Simulation summary

LAK with a full core hole on r2SCAN geometries predicts that an O atom (neighbours Ga at 2.00 Å (which has 5 O), Zn at 2.03 Å (5 O), Zn at 2.08 Å (4 O), In at 2.10 Å (4 O); 2.91 Å from the defect) at an O vacancy (charge +2; the missing O was bonded to 1 In, 1 Ga and 1 Zn; nearest metals In at 2.6 Å, Zn at 2.9 Å and Zn at 3.4 Å) in low-density amorphous InGaZnO4 (5.24 g/cm³) (broadening of 1 eV, energy axis shifted so the ZnO peak matches experiment) (remark: such values missed their lab check; a learned potential made the glass; includes a lasting rearrangement of the glass) has an onset of the O K-edge absorption (where the cross-section reaches 0.25 Mb) of 530.65 eV, a centroid of the O K-edge absorption (over 528 to 548 eV) of 538.32 eV, a peak energy of the O K-edge absorption (1st of 2 peaks) of 531.0 eV and a peak energy of the O K-edge absorption (2nd of 2 peaks) of 535.4 eV.
LAK with a full core hole on r2SCAN geometries predicts that an O atom (neighbours Ga at 1.79 Å (which has 4 O), Zn at 1.93 Å (5 O), Zn at 1.94 Å (4 O)) in amorphous In-Ga-Zn oxide (In:Ga:Zn = 1:3:2) (defect-free, quenched sample 2, 1 eV broadening, energy scale calibrated to ZnO's measured peak) (remark: such values missed their lab check; a learned potential made the glass) has an onset of the O K-edge absorption (where the cross-section reaches 0.25 Mb) of 532.00 eV, a centroid of the O K-edge absorption (over 528 to 548 eV) of 538.55 eV, a peak energy of the O K-edge absorption (1st of 4 peaks) of 535.1 eV, a peak energy of the O K-edge absorption (2nd of 4 peaks) of 536.4 eV, a peak energy of the O K-edge absorption (3rd of 4 peaks) of 538.1 eV and a peak energy of the O K-edge absorption (4th of 4 peaks) of 541.0 eV.